Task: estimate the GLLB-SC result for a 2D sheet of Mo<sub>2</sub>SSe<sub>2</sub>Te.
Answer: mean electron mass 0.47 m_e

Q: What does r2SCAN+rVV10 give for ordered W<sub>0.5</sub>Mo<sub>0.5</sub>O<sub>3</sub> in #31?
A: The mean electron mass is 0.78 m_e.

Task: estimate the rVV10 result for ordered Sn<sub>0.75</sub>Si<sub>0.25</sub>S<sub>2</sub> in #12.
Answer: mean electron mass 0.40 m_e

Task: estimate the r2SCAN+D4 result for an atomically thin sheet of AlCl3 in C2/m (3 layers).
Answer: mean electron mass 1.12 m_e

Task: estimate the LDA result for a 2D sheet of HfSSe in #12 (3 layers).
Answer: mean electron mass 0.33 m_e

Q: What does PW91 give for BrClNa<sub>6</sub>O<sub>2</sub> in #225?
A: The mean electron mass is 0.34 m_e.

Q: What does optB88-vdW give for HfO<sub>8</sub>Sn<sub>2</sub>Zr in #2?
A: The mean electron mass is 0.42 m_e.

Task: estimate the PBE result for InGaAl2O6 in R3.
Answer: mean electron mass 0.28 m_e

Q: What does PBEsol+D3(BJ) give for CdMg<sub>2</sub>Se<sub>4</sub>Zn in #111?
A: The mean electron mass is 0.13 m_e.

Q: What does rev-vdW-DF2 give for PbGe3STe3 in Pm (remark: doubtful)?
A: The mean electron mass is 0.49 m_e.

Task: estimate the PBEsol+D3(BJ) result for BiTeI in P3m1.
Answer: mean electron mass 0.30 m_e

Q: What does GLLB-SC give for a sheet of Mo4Te3SSe4?
A: The mean electron mass is 0.59 m_e.

Task: estimate the r²SCAN result for GaBAs2 in P-4m2.
Answer: mean electron mass 0.25 m_e

Task: estimate the PBE result for Br<sub>3</sub>I<sub>3</sub>KLi<sub>3</sub>Tl<sub>2</sub> in #8 (remark: doubtful).
Answer: mean electron mass 0.54 m_e

Q: What does LDA give for Ge2Bi2S5 in Cm?
A: The mean electron mass is 0.19 m_e.

Task: estimate the PBE result for SeTe<sub>2</sub>Zn<sub>3</sub> in #156.
Answer: mean electron mass 0.08 m_e

Q: What does r²SCAN give for LuORbS in #160?
A: The mean electron mass is 0.40 m_e.

As measured, Bi2Te3 (R-3m) has an electron mass of 0.58 m_e (tetradymite, density-of-states).
Q: What does r2SCAN+D3(BJ) give for Bi<sub>2</sub>Te<sub>3</sub> in #166?
A: The mean electron mass is 0.11 m_e.

Q: What does revPBE+D3(BJ) give for a 2D sheet of Sb<sub>2</sub>Te<sub>3</sub> in #166 (1 layer)?
A: The mean electron mass is 0.10 m_e.

Q: What does rev-vdW-DF2 give for α-Hg<sub>2</sub>MoO<sub>4</sub>?
A: The mean electron mass is 0.56 m_e.

Q: What does PBE give for Al<sub>2</sub>GaO<sub>6</sub>Y in #146?
A: The mean electron mass is 0.38 m_e.

Task: estimate the PBE+D3(BJ) result for Hf<sub>2</sub>S<sub>3</sub>Se<sub>3</sub>Zr in #8 (remark: doubtful).
Answer: mean electron mass 0.51 m_e

Task: estimate the PBE result for AsIn<sub>2</sub>O<sub>5</sub> in #2.
Answer: mean electron mass 0.54 m_e

Q: What does PBE give for GeHfN<sub>8</sub>Si<sub>3</sub>Sn in #6?
A: The mean electron mass is 0.37 m_e.